First-principles data

Crystal & Symmetry & Case & Theory & Remark & Result \\
\hline
Ta4N5 & I4/m, tetragonal & carbon trapped by the tantalum vacancy, C next to 1 N, host N displaced off the lattice sites & r2SCAN meta-GGA & - & shortest C-N distance 1.25 Å; distance of C from the nearest ideal N site (a vacated one) 0.34 Å; distance of C from the nearest vacated Ta site 2.4 Å \\
(111) face of bare platinum & - & ordered monolayer of the alkyne C8H6 (R-C≡CH → RCC* + ½ H2, R = phenyl) & BEEF-vdW on rev-vdW-DF2 geometries & not checked against measurements; a small difference, which magnifies errors; at one density or more, includes a rearrangement of the surface & reaction energy per added molecule (on going from 4.28 to 5.00 per nm², negative if favourable) -1.4 eV \\
amorphous In-Ga-Zn oxide (In:Ga:Zn = 1:2:1) & - & O atom (bonded to 2 In and 2 Ga; 2.86 Å from the defect) at an O vacancy holding one H (charge -1; as H on metal; the missing O was bonded to 1 In and 2 Ga; nearest metals Ga at 1.9 Å, In at 2.0 Å, Ga at 2.5 Å, Zn at 2.7 Å and In at 3.1 Å) & r2SCAN meta-GGA & not checked against measurements; a learned potential made the glass; metals trap two of the electrons, and in HSE06 such forms are almost never as stable as charge +1; includes a lasting rearrangement of the glass; without the cell's charged background, about 0.2 eV higher per unit of positive charge; with the core hole its sign may differ & initial-state O 1s binding-energy shift (relative to its element's mean in the defect-free film) 0.11 eV; initial-state O 1s binding-energy shift (relative to the same atom without the defect) -0.18 eV \\
amorphous In-Ga-Zn-O (In:Ga:Zn = 2:3:1) & - & 24 In atoms, defect-free, quenched sample 5 & LAK on r2SCAN geometries & such values missed their lab check, which had only other elements; a learned potential made the glass & mean size of the quadrupole coupling C_Q of ¹¹⁵In (over all) 197 MHz; mean size of the quadrupole coupling C_Q of ¹¹⁵In (over the 8 bonded to 5 O) 200 MHz; mean size of the quadrupole coupling C_Q of ¹¹⁵In (over the 16 bonded to 6 O) 195 MHz \\
HfZrO4 & Pc, monoclinic & nitrogen-silicon pair (NO–SiHf), polar orthorhombic phase, Hf and Zr in alternate (001) planes, charge +2, at a 4-fold site of O, C1 symmetry, local vibrational mode: the 3rd highest of 4, mainly a stretch of O-Si & RPBE at r2SCAN's lattice & its lab check passed, but had no case like this & harmonic wavenumber 817 cm-1 \\
amorphous In-Ga-Zn-O (In:Ga:Zn = 5:1:6) & - & Zn atom (neighbours O at 1.84, 1.87 and 1.93 Å; nearest metal Zn at 3.01 Å; 2.29 Å from the defect) at an O vacancy (charge +2; the missing O was bonded to 4 Zn; nearest metals Zn at 2.0 Å, Zn at 2.1 Å, Zn at 2.1 Å, Zn at 2.3 Å and Ga at 3.3 Å) & HSE06 ΔSCF on r2SCAN geometries & not checked against measurements; a learned potential made the glass; without the cell's charged background, about 0.2 eV higher per unit of positive charge & core-level Zn 2p binding-energy shift (relative to its element's mean in the defect-free film) 1.04 eV \\
zinc-blende GaP & F-43m & Mg on Ga's site next to Te on P's site, in its lowest form at each charge & DD-r2SCAN & not checked against measurements & lowest principal value of the elastic dipole (positive if it expands the crystal) (charge 0) 10.1 eV; middle principal value of the elastic dipole (positive if it expands the crystal) (charge 0) 13.1 eV; highest principal value of the elastic dipole (positive if it expands the crystal) (charge 0) 13.1 eV \\
polar orthorhombic ZrO2 (space group Pca2_1) with 9.38% of the cations replaced by La and 9.38% by V & - & stress-free, one quasi-random Zr26La3V3O64 cell, single domain, axis 1 the long one and 3 along the polarization as counted from fluorite & r2SCAN meta-GGA & not checked against measurements; the polar phase is strongly distorted & elastic constant C44 56 GPa; elastic constant C55 19 GPa; elastic constant C66 57 GPa \\
OH-terminated α-cristobalite SiO2(101) with 4.9 OH nm⁻² as single silanols & - & reaction O-SiH2(NEt2)* + NH3 → O-SiH(NH2)(NEt2)* + H2 (co-reactant's ligand exchange; following O-H* + SiH2(NEt2)2 → O-SiH2(NEt2)* + HNEt2; the grafted Si is bonded to one O of the surface), 1.63 nm² cell & transition-state theory on HSE06-D3(BJ)//r2SCAN+rVV10 & r2SCAN+rVV10 missed its lab check on barriers; a higher saddle may lie on the way & log10 of the rate of crossing the barrier in s⁻¹ (from the gas at 1 Torr, per free site, 100 °C) -8.2; log10 of the rate of crossing the barrier in s⁻¹ (from the gas at 1 Torr, per free site, 200 °C) -6.1; log10 of the rate of crossing the barrier in s⁻¹ (from the gas at 1 Torr, per free site, 300 °C) -4.8; log10 of the rate of crossing the barrier in s⁻¹ (from the gas at 1 Torr, per free site, 400 °C) -3.8; log10 of the rate constant of crossing the barrier in s⁻¹ (from the adsorbed state, 100 °C) -6.1; log10 of the rate constant of crossing the barrier in s⁻¹ (from the adsorbed state, 200 °C) -2.4 \\
amorphous In-Ga-Zn oxide (In:Ga:Zn = 2:1:1) & - & O atom (bonded to 3 In and 1 Ga at 1.84 to 2.36 Å), defect-free, quenched sample 8 & r2SCAN with semicore states & such values missed their lab check; a learned potential made the glass & quadrupole coupling C_Q of ¹⁷O -2.06 MHz \\
2H-WSe2 (P63/mmc) with 6.25% of the Se atoms replaced by S (2.0×10²¹ cm⁻³) & - & bulk layered crystal, periodic array of neutral dopants, at the undoped r2SCAN+rVV10 lattice, no spin-orbit coupling & TASK on r2SCAN+rVV10 geometries & not checked against measurements & number of free carriers per dopant in the host's bands 0.00 \\
amorphous In-Ga oxide (In:Ga = 3:1) & - & O atom (neighbours Ga at 1.87 Å (which has 4 O), Ga at 2.12 Å (5 O), In at 2.16 Å (4 O), In at 2.38 Å (5 O); 2.46 Å from the defect) at interstitial H (charge -1; as H on metal; nearest metals In at 1.9 Å, In at 2.0 Å, Ga at 2.7 Å, In at 3.2 Å and In at 3.2 Å) & HSE06 ΔSCF on r2SCAN geometries & not checked against measurements; a learned potential made the glass; usually not the lowest form at this charge; includes a lasting rearrangement of the glass; without the cell's charged background, about 0.2 eV higher per unit of positive charge & core-level O 1s binding-energy shift (relative to its element's mean in the defect-free film) 0.21 eV \\